{"formula": "clean Si(001)-2×1, with its top layer of Sb", "case": "reaction Ge (adatom) + Sb (top layer) → Ge (top layer) + Sb (adatom) (an adatom's exchange into the top layer), 2.36 nm² cell", "xc": "HSE06-D3(BJ)//r2SCAN+rVV10", "remark": "not checked against measurements", "barrier height [eV]": 1.01, "barrier for the reverse reaction [eV]": 0.67}